Simulation summary

| Formula | Method | Remark | Result |
|---|---|---|---|
| Pd7Se4(100)/MgS(100) | r2SCAN+rVV10 | this method failed a lab check: work of separation | separation work 1.04 J/m2 |
| interface between Mo(110) and N-terminated Ta2N(0001) | r2SCAN+rVV10 | - | ideal work of separation (W_sep) 4.08 J/m2; work of adhesion (capped at twice the metal surface energy) 4.08 J/m2; contact angle (CA) 77.8 deg; interfacial distance 1.31 Å |
| Ru(10-10)/WC(10-10) | r2SCAN+rVV10 | - | separation work 5.54 J/m2; minimum interfacial distance 1.90 Å; contact potential difference Φ(Ru) − Φ(WC) -0.722 eV |
| HfSe2(0001)/Al4C3(0001), lattice match 2 | r2SCAN+rVV10 | - | separation work 0.391 J/m2; minimum interfacial distance 3.00 Å; dipole potential step across the interface 0.964 eV |
| TmIn3(100)/In(001), lattice match 2 | r2SCAN+rVV10 | - | separation work 1.78 J/m2; minimum interfacial distance 3.29 Å; contact potential difference Φ(TmIn3) − Φ(In) -0.420 eV |
| NdOBr(001)/Zn2SnO4(010) [spinel (110)] | r2SCAN+rVV10 | - | separation work 0.341 J/m2; minimum interfacial distance 3.06 Å; dipole potential step across the interface -0.811 eV |
| RbCl(100)/LuN(100), lattice match 2 | r2SCAN+rVV10 | - | separation work 0.317 J/m2; minimum interfacial distance 3.10 Å; dipole potential step across the interface -0.972 eV |
| WS2(0001)/Y6WO12(11-20) | r2SCAN+rVV10 | - | separation work 0.439 J/m2; minimum interfacial distance 2.92 Å; dipole potential step across the interface 0.366 eV |
| NiSb2(101)/MgSb2O6(100) | r2SCAN+rVV10 | this method failed a lab check: work of separation | separation work 0.970 J/m2 |
| ZnSe(110)/SnO2(110), lattice match 2 | r2SCAN+rVV10 | - | separation work 0.704 J/m2; minimum interfacial distance 1.84 Å; dipole potential step across the interface -1.11 eV |
| Fm-3m RbCl(100) on Fm-3m MgO(100) | r2SCAN+rVV10 | - | separation work 0.275 J/m2; minimum interfacial distance 3.09 Å; dipole potential step across the interface -0.180 eV |
| R-3 MgPdF6(01-12) on P63mc ZnO(10-10) | r2SCAN+rVV10 | - | separation work 0.725 J/m2; minimum interfacial distance 1.98 Å; dipole potential step across the interface 1.26 eV |
| Pm-3m Sr3SnO(110) on Fd-3m TiW(110) [bcc (110)] | r2SCAN+rVV10 | - | separation work 1.26 J/m2; minimum interfacial distance 2.80 Å; contact potential difference Φ(Sr3SnO) − Φ(TiW) -2.78 eV |
| P4/nmm PrOI(001) on I4mm Pb2ZrTiO6(110) [perovskite (100)] | r2SCAN+rVV10 | - | separation work 0.384 J/m2; minimum interfacial distance 3.23 Å; dipole potential step across the interface -0.635 eV |
| Sb2Se3(100)/orthorhombic BaTiO3(010) | r2SCAN+rVV10 | - | separation work 0.550 J/m2; minimum interfacial distance 3.00 Å; dipole potential step across the interface -0.0161 eV |
| SrAs(10-10)/orthorhombic BaTiO3(100) | r2SCAN+rVV10 | - | separation work 1.55 J/m2; minimum interfacial distance 2.30 Å; dipole potential step across the interface -0.947 eV |
| Zr3AlN(001)/AlN(10-10) | r2SCAN+rVV10 | this method failed a lab check: work of separation | separation work 2.33 J/m2 |
| PbSe(100)/BeS(100) | r2SCAN+rVV10 | - | separation work 0.644 J/m2; minimum interfacial distance 2.21 Å; dipole potential step across the interface -0.836 eV |
| interface between Zr(0001) and YF3(001) | r2SCAN+rVV10 | this method failed a lab check: a work of adhesion's change between two substrates | ideal work of separation (W_sep) 1.26 J/m2; work of adhesion (capped at twice the metal surface energy) 1.26 J/m2; contact angle (CA) 111 deg |
| Na2O(110)/Li2S(110), lattice match 3 | r2SCAN+rVV10 | - | separation work 1.30 J/m2; minimum interfacial distance 2.16 Å; dipole potential step across the interface -2.34 eV |
| Ca2ZnN2(001)/CaCN2(01-12) | r2SCAN+rVV10 | - | separation work 1.04 J/m2; minimum interfacial distance 2.45 Å; dipole potential step across the interface -0.924 eV |
| Al(111)/CdF2(111) | r2SCAN+rVV10 | this method failed a lab check: work of separation | separation work 1.07 J/m2 |
| Li2Te(111)/hexagonal CdS(10-10) | r2SCAN+rVV10 | - | separation work 0.453 J/m2; minimum interfacial distance 2.37 Å; dipole potential step across the interface -1.78 eV |
| R3m NiS(11-20) on Fm-3m Li2Te(111) | r2SCAN+rVV10 | this method failed a lab check: work of separation | separation work 0.378 J/m2 |